With optB88-vdW on rev-vdW-DF2 geometries, we obtain for an ordered monolayer of the amine C10H6F17N (R-NH2 → RNH2*, R = 1H,1H,2H,2H-perfluorodecyl) on clean β-Ga₂O₃(010) (remark: this kind of calculation missed its lab check) a preferred areal density based on per-molecule energy (1.46 versus 2.91) of 1.46 molecules/nm². Calculations on an ordered monolayer of the carboxylic acid C12H25NO2 (R-COOH → RCOO* + H*, R = 11-aminoundecyl, H* on a surface anion) on uncoated wurtzite-phase ZnO (101̄0) with optB88-vdW on rev-vdW-DF2 geometries (remark: this kind of calculation missed its lab check) yield a grafting density σ with minimum energy per molecule (σ = 2.98, 3.98 or 4.47) of 2.98 molecules/nm². Calculations on an ordered monolayer of the alcohol C18H38O (R-OH → RO* + ½ H2, R = octadecyl) on bare Al(111) substrate with r2SCAN+rVV10 on rev-vdW-DF2 geometries (remark: this kind of calculation missed its lab check) yield a grafting density σ with minimum energy per molecule (σ = 3.63, 4.15 or 4.84) of 3.63 molecules/nm². With optB88-vdW on rev-vdW-DF2 geometries, we obtain for an ordered monolayer of the silanetriol C11H27NO3Si (O-H* + R-Si(OH)3 → O-Si(OH)2R* + H2O, R = 11-aminoundecyl) on OH-terminated 4H-SiC(0001), one OH per outermost Si atom (remark: this kind of calculation missed its lab check; on the hexagonally stacked one of this polytype's two terraces; the silanes aren't cross-linked) a grafting density σ with minimum energy per molecule (σ = 3.49, 4.07 or 4.88) of 4.07 molecules/nm². With r2SCAN+rVV10 on rev-vdW-DF2 geometries, we obtain for an ordered monolayer of the amine C18H39N (R-NH2 → RNH2*, R = octadecyl) on clean MgO(100) (remark: this kind of calculation missed its lab check) a grafting density σ with minimum energy per molecule (σ = 3.25, 3.79 or 4.55) of 4.55 molecules/nm². Calculations on an ordered monolayer of the alkyne C10H18 (Ge-H* + R-C≡CH → Ge-CH=CHR*, R = octyl) on H–Ge(111) (one H on each surface Ge) with BEEF-vdW on rev-vdW-DF2 geometries (remark: this kind of calculation missed its lab check) yield a preferred areal density based on per-molecule energy (3.61 versus 4.81) of 4.81 molecules/nm². Calculations on an ordered monolayer of the sulfonic acid C4H10O3S (R-SO3H → RSO3* + H*, R = butyl, H* on a surface anion) on clean GaN(101̄0) with rev-vdW-DF2 (remark: this kind of calculation missed its lab check) yield a grafting density σ with minimum energy per molecule (σ = 2.43, 3.04 or 4.06) of 3.04 molecules/nm². Calculations on an ordered monolayer of the alcohol C8H18O (R-OH → RO* + H*, R = octyl, H* on a surface anion) on bare tetragonal SrTiO3(001), TiO2-ended with rev-vdW-DF2 (remark: this kind of calculation missed its lab check) yield a preferred areal density based on per-molecule energy (3.3 versus 4.95) of 3.30 molecules/nm².